Calculated properties

1. bare (100) face of TiN, reaction [C5H9O2]* + MoO2Cl2 → Cl* + [C5H9O2]MoO2Cl* at a full inhibitor layer of pivalic acid (bound by tBuCOOH → C5H9O2* + ½ H2; 3.9 per nm²), less one molecule per cell,, 1.78 nm² cell: rev-vdW-DF2//r2SCAN+rVV10 (remark: not checked against measurements; other bonds change too) reaction energy (from the separated reactants to the adsorbed products) 1.24 eV
2. methylated amorphous SiO2 with 2.8 × 10¹⁴ Si-CH3/cm² and 1.4 × 10¹⁴ OH/cm² (SiOCH model), reaction O-H* + AlH3(NMe3) → O-AlH2(NMe3)* + H2 (AlH3(NMe3) = trihydrido(trimethylamine)aluminium), 1.45 nm² cell: optB88-vdW//r2SCAN+rVV10 (remark: not checked against measurements; one patch of a glass that a learned potential made; the slab may have a lower form) reaction energy (from the separated reactants to the adsorbed products) -2.18 eV, reaction energy (from the separated reactants to the separated products) -2.11 eV, desorption energy of the gaseous product 0.07 eV
3. Ru(0001) (clean surface), reaction Ru(EtCp)2 → C14H17Ru* + H* (by C-H scission; Ru(EtCp)2 = bis(ethylcyclopentadienyl)ruthenium) at a full inhibitor layer of butanoic acid (bound by nPrCOOH → C4H7O2* + ½ H2; 6.3 per nm²), less one molecule per cell,, 1.57 nm² cell: optB88-vdW//r2SCAN+rVV10 (remark: not checked against measurements; the inhibitors move aside, over an unknown barrier) reaction energy (from the separated reactants to the adsorbed products) 1.27 eV
4. glassy GeS2, reaction Ge-S + H2O → Ge-OH + H-S of one molecule with one Ge-S bond, at one 2.22 Å bond picked as typical, with the attacked Ge bonded to 4 S, and the leaving S to 2 Ge at an angle of 100° to the bond: r2SCAN on r2SCAN+rVV10 geometries (remark: the same calculation in r2SCAN+rVV10 missed its lab check on reaction energies; a learned potential made the glass) reaction energy (from the free gas and the empty glass, negative if favourable) 0.69 eV
5. OH-terminated amorphous HfO2 (6.7 OH nm⁻²), reaction [C2H5O]* + HfCl4 → Cl* + [C2H5O]HfCl3 at a full inhibitor layer of ethanol (bound by EtOH + OH* → C2H5O* + H2O; 5.9 per nm²), 1.19 nm² cell: ωB97M-V//r2SCAN+rVV10 (remark: not checked against measurements; in the adsorbed product the ligand only bridges to the surface; one patch of a glass that a learned potential made) reaction energy (from the separated reactants to the adsorbed products) -1.52 eV
6. cyclo[CH(SiCl)CHCHCHCH]* -> (Cp)* + SiCl* on Co/Si-terminated CoSi2(110): RPBE//rev-vdW-DF2 (remark: not checked against measurements) reaction energy (each species adsorbed separately) -0.50 eV
7. the reaction CH3OH* → CH3* + OH* on Ir(111) precovered with 1.9 (EtCp) per nm², 1.61 nm² cell: optB88-vdW//rev-vdW-DF2 (remark: not checked against measurements) reaction energy (each species adsorbed separately) -0.13 eV
8. elementary step SiBr3CH3* + * → SiBr2CH3* + Br* on NbSi2(10-12) with Si termination: optB88-vdW//rev-vdW-DF2 (remark: not checked against measurements) reaction energy (each species adsorbed separately) -1.15 eV